First-principles data

* α-quartz SiO2 [P3_221], carbon–lithium complex (C_Si–Li_i), ground-state structure at each charge state q: HSE06 (remark: not checked against measurements) lowest principal value of the elastic dipole (positive if it expands the crystal) (charge -1, Fermi level at the valence band top) -6.7 eV, middle principal value of the elastic dipole (positive if it expands the crystal) (charge -1, Fermi level at the valence band top) 6.3 eV, highest principal value of the elastic dipole (positive if it expands the crystal) (charge -1, Fermi level at the valence band top) 10.6 eV
* CuAu-type In0.5Ga0.5As, yttrium on the gallium site (Y_Ga), ordered phase of the alloy, minimum-energy defect configuration at each q: HSE06 (remark: not checked against measurements) lowest principal value of the elastic dipole (positive if it expands the crystal) (charge 0) 6.9 eV, middle principal value of the elastic dipole (positive if it expands the crystal) (charge 0) 9.1 eV, highest principal value of the elastic dipole (positive if it expands the crystal) (charge 0) 9.1 eV